Computed values

At the r2SCAN+rVV10 level, C10H12CuN2O8S2 (P21/c, no. 14) shows a shear modulus of elasticity of 9.1 GPa, a Young's modulus E of 24.2 GPa, a Poisson's ratio of 0.33, a crystallographic density Dx of 2.03 g/cc, an incompressibility K of 19.8 GPa and a universal anisotropy index A^U of 3.3. At the r2SCAN meta-GGA level, Pb2ScInS5 (lead scandium indium sulfide) (Cmc21, no. 36) shows a number of 6s electrons per lead atom in filled states of 1.9, a Pb 6s-band center vs. VBM (occupied states) of -6.88 eV, a number of 6p electrons per lead atom in filled states of 1.4, a number of 3d electrons per scandium atom in filled states of 1.5, a number of 5s electrons per indium atom in filled states of 0.9 and an In 5s-band center vs. VBM (occupied states) of -6.57 eV.